DFT results

A full inhibitor layer of 1-octanethiol (bound by OctSH → C8H17S* + ½ H2) on bare W(110) slab (surface cell area 1.48 nm², 6.1 molecules nm⁻²) was studied in r²SCAN+rVV10, where its mean length of the S-W bonds to the surface equals 2.59 Å, its mean Bader charge of a molecule's largest adsorbed fragment equals -0.59 e and its change in the cell's dipole moment from the uninhibited surface (positive if its positive end points outward) equals 1.67 e Å.